Simulation summary

Q: What does harmonic transition-state theory on optB88-vdW//rev-vdW-DF2 give for the reaction SiCl3CH3* → CH3* + SiCl3* on Co(0001) (remark: the same calculation in rev-vdW-DF2 missed its lab check on barriers; the path may rise further; only an estimate, as no saddle converged; further bonds break past the saddle)?
A: The 200 °C forward rate constant, log10(k/s⁻¹) is -0.9, the 300 °C forward rate constant, log10(k/s⁻¹) is 1.3, the 400 °C forward rate constant, log10(k/s⁻¹) is 2.8, the log10 of the site-normalized backward rate constant in s⁻¹ at unit coverages, 300 °C is -3.7 and the log10 of the fraction of gas-phase collisions with the surface that lead to reaction at 300 °C is -9.9.

Q: What does harmonic transition-state theory on RPBE//rev-vdW-DF2 give for the reaction Al(CH3)3* → Al(CH3)2* + CH3* on Al/Sc-terminated Al3Sc(111) precovered with 2.5 Me-amd per nm² (2.03 nm² cell, Me-amd: N,N'-dimethylacetamidinate) (remark: the layer rearranges into a higher form than its reference, and a lower one may exist; the barrier may be too high, as the path starts above the reactants' lowest state; the surface itself rearranges; the reactant is unbound in this method, so this means little)?
A: The 200 °C forward rate constant, log10(k/s⁻¹) is 3.9, the 300 °C forward rate constant, log10(k/s⁻¹) is 5.5 and the 400 °C forward rate constant, log10(k/s⁻¹) is 6.6.

Task: estimate the harmonic transition-state theory on r2SCAN+rVV10//rev-vdW-DF2 result for the reaction Rh(cod)(Cp)* → Rh(Cp)* + cod* on Rh(100) (cod: 1,5-cyclooctadiene) (remark: the same calculation in rev-vdW-DF2 missed its lab check on barriers; a much lower path may exist; DFT didn't follow the whole path).
Answer: 200 °C forward rate constant, log10(k/s⁻¹) -8.1, 300 °C forward rate constant, log10(k/s⁻¹) -4.3, 400 °C forward rate constant, log10(k/s⁻¹) -1.6, log10 of the site-normalized backward rate constant in s⁻¹ at unit coverages, 300 °C -21.7 and log10 of the fraction of gas-phase collisions with the surface that lead to reaction at 300 °C -0.8

Task: estimate the harmonic transition-state theory on r2SCAN+rVV10//rev-vdW-DF2 result for CH2CH* → CH2C* + H* on D0₂₃-ZrAl3(110), Al-terminated (remark: the same calculation in rev-vdW-DF2 missed its lab check on barriers).
Answer: 200 °C forward rate constant, log10(k/s⁻¹) 4.8, 300 °C forward rate constant, log10(k/s⁻¹) 6.2, 400 °C forward rate constant, log10(k/s⁻¹) 7.2 and log10 of the site-normalized backward rate constant in s⁻¹ at unit coverages, 300 °C 6.7

Task: estimate the harmonic transition-state theory on r2SCAN+rVV10//rev-vdW-DF2 result for Al(Me-amd)(CH3)(a) → Al(CH3)(a) + Me-amd(a) over RuAl(110) with Al/Ru termination (Me-amd: N,N'-dimethylacetamidinate) (remark: the same calculation in rev-vdW-DF2 missed its lab check on barriers; the slab's lower magnetic state isn't used).
Answer: 200 °C forward rate constant, log10(k/s⁻¹) 8.2, 300 °C forward rate constant, log10(k/s⁻¹) 8.6, 400 °C forward rate constant, log10(k/s⁻¹) 8.9 and log10 of the site-normalized backward rate constant in s⁻¹ at unit coverages, 300 °C 8.3

Task: estimate the harmonic transition-state theory on RPBE//rev-vdW-DF2 result for the reaction Al(acac)Cl* → Al(acac)* + Cl* on Al/Cu-terminated θ-CuAl2(101) (acac: acetylacetonate).
Answer: 200 °C forward rate constant, log10(k/s⁻¹) 9.1, 300 °C forward rate constant, log10(k/s⁻¹) 10.0 and 400 °C forward rate constant, log10(k/s⁻¹) 10.7

Q: What does harmonic transition-state theory on r2SCAN+rVV10//rev-vdW-DF2 give for the reaction Ta(CH3)3Cl2* → Ta(CH2)(CH3)2Cl2* + H* on Si-terminated TaSi2(10-12) precovered with 6.5 I per nm² (1.53 nm² cell) (remark: the same calculation in rev-vdW-DF2 missed its lab check on clean surfaces' barriers; the surface itself rearranges; an adsorbed state may be short-lived; the layer rearranges into a higher form than its reference, and a lower one may exist; the search may have missed a lower arrangement of the layer; may be too fast, as any rise to the separated fragments isn't counted)?
A: The 200 °C forward rate constant, log10(k/s⁻¹) is -13.7, the 300 °C forward rate constant, log10(k/s⁻¹) is -9.5 and the 400 °C forward rate constant, log10(k/s⁻¹) is -6.5.

Task: estimate the harmonic transition-state theory on optB88-vdW//rev-vdW-DF2 result for the reaction SiH2Cl2* → SiHCl2* + H* on Si-terminated PtSi(011) (axes b < a < c) precovered with 3.8 CH2CHCH2 per nm² (surface cell area 1.58 nm²) (remark: the same calculation in rev-vdW-DF2 missed its lab check on clean surfaces' barriers).
Answer: 200 °C forward rate constant, log10(k/s⁻¹) 2.9, 300 °C forward rate constant, log10(k/s⁻¹) 4.3, 400 °C forward rate constant, log10(k/s⁻¹) 5.3, log10 of the site-normalized backward rate constant in s⁻¹ at unit coverages, 300 °C -1.6 and log10(sr) at 300 °C, with sr the reactive sticking coefficient without blocking by the layer -6.7

Q: What does harmonic transition-state theory on optB88-vdW//rev-vdW-DF2 give for the reaction RuCl2(CO)3* → RuCl(CO)3* + Cl* on Ru(0001) precovered with 3.9 Cl per nm² (1.02 nm² cell) (remark: the same calculation in rev-vdW-DF2 missed its lab check on clean surfaces' barriers; the layer rearranges into a higher form than its reference, and a lower one may exist; may be too fast, as any rise to the separated fragments isn't counted)?
A: The 200 °C forward rate constant, log10(k/s⁻¹) is 10.3, the 300 °C forward rate constant, log10(k/s⁻¹) is 10.6 and the 400 °C forward rate constant, log10(k/s⁻¹) is 10.8.

Task: estimate the harmonic transition-state theory on RPBE//rev-vdW-DF2 result for the reaction Hf(cyclo[CCHCHCHCH])(Cp)* → Hf(Cp)* + cyclo[CCHCHCHCH]* on Si-terminated HfSi(210) (axes b < c < a).
Answer: 200 °C forward rate constant, log10(k/s⁻¹) 4.5, 300 °C forward rate constant, log10(k/s⁻¹) 5.9, 400 °C forward rate constant, log10(k/s⁻¹) 6.9 and log10 of the site-normalized backward rate constant in s⁻¹ at unit coverages, 300 °C 7.2

Task: estimate the harmonic transition-state theory on r2SCAN+rVV10//rev-vdW-DF2 result for the reaction AlH(EtCp)* → AlH* + (EtCp)* on Al/Ir-terminated IrAl(110) (remark: the same calculation in rev-vdW-DF2 missed its lab check on barriers; an adsorbate's ring lies on the surface, and has nearly left its metal).
Answer: 200 °C forward rate constant, log10(k/s⁻¹) 8.1, 300 °C forward rate constant, log10(k/s⁻¹) 9.1 and 400 °C forward rate constant, log10(k/s⁻¹) 9.7

Task: estimate the harmonic transition-state theory on RPBE//rev-vdW-DF2 result for NH3* → NH2* + H* on Ir(211) at a MeCp precoverage of 1.6 nm⁻² (surface cell area 1.82 nm²).
Answer: 200 °C forward rate constant, log10(k/s⁻¹) 5.1, 300 °C forward rate constant, log10(k/s⁻¹) 6.5, 400 °C forward rate constant, log10(k/s⁻¹) 7.5 and log10 of the site-normalized backward rate constant in s⁻¹ at unit coverages, 300 °C 0.4